CaCu2S2 (space group I41/amd) by r²SCAN -> average Bader volume per Ca atom 13.4 Å^3, average Bader volume per Cu atom 16.5 Å^3, average Bader volume per S atom 26.1 Å^3
Sc<sub>2</sub>NbCo<sub>5</sub>Si<sub>2</sub> (space group P4/mbm) by r²SCAN -> per-atom electron population of the occupied Si(3p) states 3.1, mean energy of the filled silicon 3p states measured from the Fermi level -4.27 eV
Li4SrP2 (space group R-3m) by r²SCAN -> m* of holes parallel to the (001) plane 0.49 m₀, hole effective mass along c 1.7 m₀
Ni<sub>21</sub>Pt<sub>2</sub>B<sub>6</sub> (space group Fm-3m) by r²SCAN -> volume magnetization μ<sub>0M</sub> 0.13 T, spin polarization ratio at the Fermi level -38 %
K<sub>2</sub>HfTe<sub>3</sub>O<sub>12</sub> (space group R-3m) by r²SCAN -> per-atom electron population of the occupied K(3p) states 6.0, VBM-referenced center of mass of the occupied K 3p partial DOS -11.66 eV, per-atom electron population of the occupied Hf(5d) states 1.7, VBM-referenced center of mass of the occupied Hf 5d partial DOS -3.12 eV, per-atom electron population of the occupied Te(5s) states 0.6, VBM-referenced center of mass of the occupied Te 5s partial DOS -9.71 eV
Gd<sub>3</sub>IrGa<sub>2</sub>AlGe<sub>2</sub> (space group Amm2) by r²SCAN -> mean Bader effective charge Q<sub>B</sub> of Gd 1.46 e, mean Bader effective charge Q<sub>B</sub> of Ir -2.46 e, mean Bader effective charge Q<sub>B</sub> of Ga -0.04 e, mean Bader effective charge Q<sub>B</sub> of Al 1.47 e, mean Bader effective charge Q<sub>B</sub> of Ge -1.65 e
BaV<sub>7</sub>O<sub>9</sub> (space group P4/mmm) by r2SCAN+U -> mean Bader effective charge Q<sub>B</sub> of Ba 1.60 e, mean Bader effective charge Q<sub>B</sub> of V 1.42 e, mean Bader effective charge Q<sub>B</sub> of O -1.28 e
LaSc<sub>5</sub>Ag<sub>4</sub> (space group P4/mmm) by r²SCAN -> shortest Sc–Ag distance 2.93 angstrom, La–La nearest-neighbor distance 3.42 angstrom
La8Au2C (space group C2/m) by r²SCAN -> shear modulus G 14.7 GPa, Young's modulus of elasticity 37.4 GPa, Poisson's ratio 0.27, theoretical density 7.10 g/cm^3, modulus of hydrostatic compression 25.5 GPa, universal anisotropy factor A<sub>U</sub> 1.1
C11H9ClN4O4 (space group P-1) by r2SCAN+rVV10 -> shortest H–N distance 1.02 angstrom, shortest C–H distance 1.08 angstrom, shortest O–N distance 1.23 angstrom, shortest C–O distance 1.25 angstrom, shortest C–N distance 1.31 angstrom, C–C nearest-neighbor distance 1.37 angstrom
orthorhombic perovskite NaZnF<sub>3</sub> by r²SCAN -> average Bader volume per Na atom 8.1 Å^3, average Bader volume per Zn atom 8.4 Å^3, average Bader volume per F atom 13.8 Å^3
YSc<sub>5</sub>As<sub>6</sub> (space group C2/m) by r²SCAN -> zz component of the Y electric-field-gradient tensor in its principal axis system 0.08 ×10²¹ V/m², asymmetry parameter of the electric field gradient at Y 0.21
ordered MnCoNiIn<sub>0.5</sub>Ga<sub>0.5</sub> (space group P-4m2) by r²SCAN -> computed band-gap energy 0.00 eV
PrPt3B (space group P4mm) by r²SCAN -> Pr 5d PDOS at E<sub>F</sub> (states/eV/Pr atom) 0.18, Pt 5d PDOS at E<sub>F</sub> (states/eV/Pt atom) 0.051, B 2p PDOS at E<sub>F</sub> (states/eV/B atom) 0.086
RbNaTiO<sub>3</sub> (space group C2/c) by HSE -> computed E<sub>g</sub> (direct) 5.39 eV, computed band gap with SOC 5.32 eV
HfNi5Pt6 (space group Cmmm) by r²SCAN -> shortest Ni–Pt distance 2.58 angstrom, shortest Hf–Pt distance 2.71 angstrom